First-principles data

| compound | space group | method | remark | E_f [eV per atom] |
|---|---|---|---|---|
| In2AlGaNAs3 | Cm | DFT-LDA | - | -0.31 |
| MgZn5SSe5 | Cm | N12 | - | -0.59 |
| LaLu2NO2 | P-3m1 | r²SCAN | - | -2.80 |
| In5N2P2As | R3m | r2SCAN+SOC | - | -0.07 |
| HfW2C3 | P-3m1 | LAK | - | -0.18 |
| La3SnO | Pm-3m | SevenNet-l3i5 (machine-learned potential) | - | -1.55 |
| MoVC | I-42d | mBEEF | doubtful: it includes the strain energy of another functional's geometry | -0.21 |
| Ba3Sr3AsP2Br3 | Cm | GGA-PBEsol | - | -1.65 |
| ordered NbMo2.5W0.5 | I4/mmm | r²SCAN | - | -0.10 |
| Ba2AgAuAs2 | P-6m2 | DFT-LDA | - | -0.88 |
| ordered W0.5Mo0.5Rh | P4/mmm | SOGGA | - | -0.19 |
| TiAgZnAl | Pmmm | r²SCAN | - | -0.18 |
| Ti2SSe2Te | P3m1 | rVV10 | - | -1.06 |
| CuZn2Ga | Pmm2 | OFR2 | - | 0.01 |
| ordered Cd0.75Hg0.25Se0.5Te0.5 | P3m1 | DFT-LDA | - | -0.37 |
| In2GaAlAs4 | Cm | r²SCAN | - | -0.44 |
| CsAuICl | Cm | SevenNet-0 (machine-learned potential) | doubtful: it relaxed to a cell whose proportions differ from the given one's by over 8% | -1.11 |
| TaRh2Al | Fm-3m | HSE | - | -0.88 |
| RbAgS | P63/mmc | WC | doubtful: it includes the strain energy of another functional's geometry | -0.65 |
| Cu2InScSe3S | P1 | r2SCAN-L | doubtful: it includes the strain energy of another functional's geometry | -0.82 |
| TaVS5 | P-1 | r²SCAN | - | -0.83 |
| MgCdZn5Se7 | R3m | GGA-PBEsol | - | -0.72 |
| Ca2MoO5 | C2 | GGA-PBEsol | - | -2.66 |
| BaMgIn3 | I-4m2 | PET-OMAD-S (machine-learned potential) | - | -0.39 |